At the HSE06 level, the complex formed by substitutional Sn on the Hf site and substitutional Sn on the Hf site in monoclinic hafnium oxide in P21/c, No. 14 (charge -1, spin 1/2, about C1 symmetry, nucleus: O with 2 Hf at 2.02 to 2.10 Å and 1 Sn at 2.09 Å, 2.09 Å from the atom with the most spin) (remark: this charge is never the stable one) shows an a_iso(¹⁷O) of -66.6 MHz, a ¹⁷O dipolar hyperfine coupling T (A∥ = a_iso + 2T) of -9.01 MHz, an e²qQ/h for ¹⁷O of -2.83 MHz, an asymmetry parameter η of 0.49, a net unpaired spin inside the atomic Voronoi polyhedron of 0.060 electrons and a spin-up minus spin-down s occupation in the atom's PAW sphere of 0.008 electrons. According to HSE06, La on Al's site next to Y on Al's site in α-Al2O3 in R-3c (charge +2, spin 1, about C1 symmetry, nucleus: O with 3 Al at 1.86 to 1.92 Å, 1 O at 2.11 Å and 1 La at 2.24 Å, 2.11 Å from the atom with the most spin) has an a_iso(¹⁷O) of -35.2 MHz, a ¹⁷O dipolar hyperfine coupling T (A∥ = a_iso + 2T) of -27.3 MHz, an e²qQ/h for ¹⁷O of -4.55 MHz, an asymmetry parameter η of 0.30, a net unpaired spin inside the atomic Voronoi polyhedron of 0.317 electrons and a spin-up minus spin-down s occupation in the atom's PAW sphere of 0.011 electrons.